Calculated properties

Q: What does r2SCAN on HSE06 geometries give for a substitutional zinc impurity next to an interstitial fluorine atom in elemental silicon (charge +1, spin 1, about Cs symmetry, nucleus: Si with 3 Si at 2.32 to 2.34 Å and 1 Zn at 2.42 Å, 4.2 Å from the atom with the most spin, mean of 2 alike) (remark: the ground state is unsure; not fully relaxed; sensitive to the k-mesh; the isotropic part lacks core polarization)?
A: The A_iso(²⁹Si) is -23.0 MHz and the ²⁹Si dipolar hyperfine coupling T (A∥ = a_iso + 2T) is -12.6 MHz.

Task: estimate the DD-PBE0 on HSE06 geometries result for a cobalt atom occupying a silicon lattice site in 4H-carborundum [No. 186] (4H polytype, charge 0, spin 1/2, on the hexagonal site of Si, about Cs symmetry, nucleus: Si with 4 C at 1.88 to 1.90 Å, 3.08 Å from the atom with the most spin, mean of 2 alike) (remark: may be spin-contaminated; the isotropic part lacks core polarization).
Answer: A_iso(²⁹Si) -8.41 MHz and ²⁹Si dipolar hyperfine coupling T (A∥ = a_iso + 2T) -0.44 MHz